r²SCAN run on Ba3Al3Ge2SbO14 in P321 finished: average electron effective mass = 0.44 m0
r²SCAN run on Cd2SrK2S4 in C2/m, no. 12 finished: average electron effective mass = 0.31 m0
PBEsol run on Ga4B2N4AsP in Cm (remark: doubtful) finished: average electron effective mass = 0.21 m0
r²SCAN+D4 run on CdKRbTe2 in I-4m2, no. 119 finished: average electron effective mass = 0.17 m0
WC run on Mg3P2 in P-3m1, no. 164 finished: average electron effective mass = 0.33 m0
r²SCAN run on Sn3Zn4GeN8 in P1, no. 1 finished: average electron effective mass = 0.10 m0
PBEsol+U run on Sn2VTiO8 in Immm, no. 71 finished: average electron effective mass = 4.59 m0
r²SCAN+D3(BJ) run on WCdCa2O6 in R3, no. 146 finished: average electron effective mass = 1.29 m0
r²SCAN+D3(BJ)-ATM run on ZnSiO3 in R3c finished: average electron effective mass = 0.35 m0
r²SCAN run on SrCu2O4 in I41/a finished: average electron effective mass = 6.12 m0
r²SCAN run on SnMoS2Te2 in C2, no. 5 (remark: doubtful) finished: average electron effective mass = 0.56 m0
TASK run on Cd3SbBr2Cl in Pm finished: average electron effective mass = 0.25 m0
TASK run on TiLiNO in Pmmn, no. 59 (remark: doubtful) finished: average electron effective mass = 0.96 m0
r²SCAN run on HfCu2Se3 in C2/m, no. 12 finished: average electron effective mass = 0.80 m0
r²SCAN run on PdCsBr3 in C2/m, no. 12 (remark: doubtful) finished: average electron effective mass = 2.95 m0
HSE06 run on Li2NaRbTe2 in P4mm, no. 99 finished: average electron effective mass = 0.26 m0
r²SCAN run on ScInW2O8 in P-3m1 finished: average electron effective mass = 1.22 m0
r²SCAN run on Mg3Sc2O6 in R3m finished: average electron effective mass = 0.79 m0
HLE17 run on Sn2Be2P3As in C2, no. 5 finished: average electron effective mass = 0.38 m0
r²SCAN run on NiSr2BaO4 in C2/c, no. 15 finished: average electron effective mass = 2.34 m0
MVS run on ZnSnTe2 in P3m1, no. 156 finished: average electron effective mass = 0.32 m0
AM05 run on PdKCsBr4 in I-4m2, no. 119 finished: average electron effective mass = 1.17 m0
r²SCAN+D3(BJ) run on Rb4KH5 in R-3m (remark: doubtful) finished: average electron effective mass = 0.50 m0
mBJ run on TiMg2GeO6 in R3, no. 146 finished: average electron effective mass = 2.60 m0
rVV10 run on Ge2PtS6 in C2/m, no. 12 (remark: doubtful) finished: average electron effective mass = 0.58 m0
TASK run on PdNaRbC2 in P3m1, no. 156 finished: average electron effective mass = 0.39 m0
PBEsol run on B4PAs2Sb in Pmm2 finished: average electron effective mass = 0.31 m0
LDA run on K2InBiI6 in R3 finished: average electron effective mass = 0.30 m0
r²SCAN run on Al5Ga2P4As3 in R3m, no. 160 finished: average electron effective mass = 0.35 m0
LDA run on Al2RbKO4 in I-4, no. 82 finished: average electron effective mass = 0.39 m0
r²SCAN run on AlGaInP3 in Pmm2, no. 25 (remark: doubtful) finished: average electron effective mass = 0.36 m0
PBEsol run on LiRbO2 in P63/mmc, no. 194 finished: average electron effective mass = 0.44 m0